Relaxed structures from a DFT study of B at the coincidence interface of Ru(0001) with TiN(001)

They can include metastable forms and reference structures, such as a clean host or a free molecule. Learned potentials proposed many of the starting structures, and made any amorphous part.

A slab (BN44Ru96Ti44), relaxed in r2SCAN with the first 38 atoms held:
185
Lattice="-2.7043 9.368 0 -10.8172 0 0 0 0 32.19" pbc="T T F"
N -4.201 0.799 12.841
Ti -6.295 1.341 12.812
Ti -3.885 2.95 12.849
N -5.932 3.42 12.803
Ti -7.97 3.885 12.824
Ti -5.561 5.494 12.841
N -7.658 6.037 12.838
N -5.207 7.596 12.832
Ti -7.274 8.098 12.827
N -9.36 8.602 12.834
Ti -2.168 0.465 12.855
N -8.354 1.766 12.853
N -1.807 2.53 12.89
N -10.05 4.297 12.887
Ti -1.456 4.745 12.945
N -3.506 5.061 12.86
Ti -9.691 6.379 12.852
N -11.797 6.827 12.91
Ti -3.165 7.312 12.892
Ti -11.395 8.887 12.901
N -2.778 9.357 12.914
Ti -10.409 2.086 12.95
Ru -7.976 2.171 14.945
Ru -5.228 7.061 14.946
Ru -3.906 0.036 14.987
Ru -2.406 2.287 15.001
Ru -9.383 4.516 14.982
Ru -3.836 4.66 14.959
Ru -7.951 6.779 14.987
Ru -9.302 9.159 14.955
Ru -5.298 2.245 15.125
Ru -6.622 4.506 15.125
Ru -3.728 9.281 15.093
Ru -10.725 6.883 15.151
Ru -2.468 6.917 15.277
Ru -12.013 9.252 15.31
Ru -10.657 2.24 15.373
Ru -11.979 4.565 15.367
B -7.28 8.107 5.251
N -2.099 0.45 6.536
N -6.31 1.306 6.52
N -10.483 2.146 6.526
N -3.832 2.991 6.503
N -8.026 3.844 6.5
N -1.376 4.688 6.528
N -5.549 5.53 6.521
N -9.76 6.385 6.533
N -3.094 7.239 6.514
N -11.47 8.963 6.513
Ti -4.193 0.987 6.611
Ti -7.666 5.846 6.612
Ti -5.07 7.626 6.614
N -7.281 8.101 6.602
Ti -9.493 8.576 6.613
Ti -10.827 0.049 6.684
Ti -8.394 1.755 6.68
Ti -1.72 2.573 6.689
Ti -5.93 3.416 6.665
Ti -10.138 4.263 6.687
Ti -3.465 5.081 6.682
Ti -11.849 6.786 6.684
N -4.208 0.869 8.624
N -5.929 3.417 8.628
N -7.65 5.965 8.624
N -5.179 7.671 8.633
Ti -7.281 8.101 8.597
N -9.383 8.531 8.631
N -0.029 0.016 8.664
Ti -2.133 0.415 8.654
Ti -6.296 1.268 8.653
N -8.393 1.714 8.654
Ti -10.485 2.13 8.688
N -1.743 2.566 8.67
Ti -3.829 2.978 8.668
Ti -8.03 3.856 8.666
N -10.115 4.269 8.669
Ti -1.374 4.704 8.69
N -3.465 5.12 8.657
Ti -5.561 5.565 8.652
Ti -9.727 6.42 8.651
N -11.83 6.82 8.662
Ti -3.092 7.264 8.673
Ti -11.471 8.94 8.672
Ti -4.198 0.843 10.713
Ti -8.394 1.727 10.736
Ti -5.926 3.421 10.702
Ti -3.471 5.104 10.74
Ti -7.654 5.993 10.711
Ti -5.182 7.647 10.732
N -7.282 8.102 10.75
Ti -9.381 8.553 10.728
Ti -0.028 0.022 10.757
N -2.117 0.432 10.778
N -6.298 1.295 10.754
N -10.481 2.143 10.824
Ti -1.743 2.579 10.772
N -3.838 2.978 10.772
N -8.02 3.856 10.763
Ti -10.117 4.254 10.775
N -1.377 4.691 10.825
N -5.561 5.539 10.762
N -9.742 6.401 10.777
Ti -11.831 6.809 10.756
N -3.1 7.245 10.797
N -11.465 8.955 10.799
Ru -6.585 7.727 17.114
Ru -7.893 0.668 17.226
Ru -5.226 0.674 17.15
Ru -2.515 0.671 17.174
Ru -6.586 2.997 17.206
Ru -3.876 3.025 17.189
Ru -7.926 5.328 17.175
Ru -5.229 5.385 17.166
Ru -9.262 7.672 17.159
Ru -3.892 7.699 17.211
Ru -9.244 3.03 17.275
Ru -10.595 5.374 17.3
Ru -2.55 5.353 17.304
Ru -11.974 7.712 17.337
Ru -10.642 0.678 17.354
Ru -1.2 3.008 17.352
Ru -5.224 2.231 19.335
Ru -6.571 4.578 19.334
Ru -3.901 4.571 19.341
Ru -7.918 6.918 19.322
Ru -5.244 6.922 19.324
Ru -9.266 9.25 19.331
Ru -6.583 9.258 19.319
Ru -7.92 2.227 19.357
Ru -2.553 2.221 19.355
Ru -10.622 2.25 19.401
Ru -11.984 4.591 19.39
Ru -9.269 4.578 19.371
Ru -10.617 6.924 19.379
Ru -2.536 6.925 19.381
Ru -11.97 9.272 19.397
Ru -3.898 9.254 19.364
Ru -10.639 0.672 21.511
Ru -7.919 0.673 21.513
Ru -5.222 0.674 21.477
Ru -2.528 0.676 21.505
Ru -9.275 3.016 21.525
Ru -6.572 3.018 21.485
Ru -3.878 3.02 21.505
Ru -1.178 3.014 21.503
Ru -10.629 5.358 21.521
Ru -7.922 5.361 21.488
Ru -5.228 5.363 21.496
Ru -2.53 5.358 21.501
Ru -11.984 7.698 21.518
Ru -9.27 7.701 21.493
Ru -6.579 7.703 21.482
Ru -3.882 7.702 21.499
Ru -10.635 2.237 23.649
Ru -7.923 2.236 23.64
Ru -5.228 2.232 23.643
Ru -2.526 2.235 23.644
Ru -11.989 4.577 23.649
Ru -9.275 4.579 23.643
Ru -6.578 4.577 23.643
Ru -3.878 4.577 23.64
Ru -10.628 6.922 23.645
Ru -7.927 6.92 23.638
Ru -5.23 6.918 23.637
Ru -2.526 6.92 23.647
Ru -11.984 9.263 23.647
Ru -9.277 9.261 23.638
Ru -6.582 9.258 23.636
Ru -3.879 9.261 23.644
Ru -10.631 0.669 25.685
Ru -7.926 0.672 25.687
Ru -5.221 0.672 25.685
Ru -2.527 0.675 25.686
Ru -9.281 3.016 25.689
Ru -6.573 3.015 25.686
Ru -3.879 3.014 25.687
Ru -1.167 3.012 25.686
Ru -10.636 5.358 25.688
Ru -7.925 5.357 25.686
Ru -5.229 5.355 25.687
Ru -2.52 5.358 25.684
Ru -11.985 7.696 25.686
Ru -9.277 7.697 25.687
Ru -6.576 7.697 25.686
Ru -3.876 7.702 25.684
